Simulation summary

At the r2SCAN meta-GGA level, the (110) surface plane of GdCu (No. 221) (slab thickness = 9.7 Å) shows a net magnetization of 3.8 μB/atom.
At the r2SCAN+SOC level, Zr6CN2 (P-31m) shows a DOS within ~0.2 eV of E_F of 0.926 states/eV per atom.
At the HSE06 hybrid DFT level, a K substitutional on Ba (KBa) (site 1 of 2) in six-layer hexagonal barium ruthenate (1-in-6 replacement) shows a substitution energy of 3.5 eV.
According to DFT (PBEsol), a (001) film of La2Rh2Zn (about 12 Å thick (on the ordered crystal's own axes)) has a DOS within ~0.2 eV of E_F of 0.649 states/eV per atom.